Computed values

crystal & case & method & remark & defect level (0/-1) above E$_V$ of germanium [eV] \\
\hline
hydrogen–oxygen-vacancy complex in the vicinity of the Ge(001)–GeO$_2$ interface & depth in a-GeO$_2$ = 0.4 Å, relative to interface 1 & TASK & one site in one model; a metastable level in HSE06; the passivant doesn't stay bonded at the defect; the same calculation in HSE06 missed its lab check & 0.04 \\